Simulation summary

Compound, System, Method, Remark, Result
(101) surface of α-cristobalite SiO2 with a single-silanol density of 4.9 nm⁻², "etch step (*O)3SiF + CF2(g) → (*O)2SiF-CF2-*O (CF2 inserting into the Si-O back bond), 1.63 nm² supercell", HSE06-D3(BJ)//r²SCAN+rVV10 with a CCSD(T) cluster correction, r2SCAN+rVV10 missed its lab check on barriers, reaction barrier measured from the adsorbed initial state 1.13 eV; transition-state energy minus the sum of the isolated reactant energies 0.73 eV; reverse barrier 1.18 eV
Si(111) with one H on each top Si atom, "etch step H2O2(g) → H2O (near the surface, with no covalent bond to it) + O (on a further Si and a further H), with the surface's Si-H parted (the first reaction of H2O2 near the Si-H end group's bond of (*Si)3SiH), surface unit cell of 1.15 nm²", rev-vdW-DF2//r²SCAN+rVV10, r2SCAN+rVV10 missed its lab check on barriers; another bond may react more easily, "reaction barrier with respect to the adsorbed reactant 0.72 eV; relative energy of the transition state, with the separated reactants as zero 0.55 eV; reverse barrier 4.83 eV; effective activation energy Ea,eff (largest uphill climb from any state to a later one) 0.72 eV"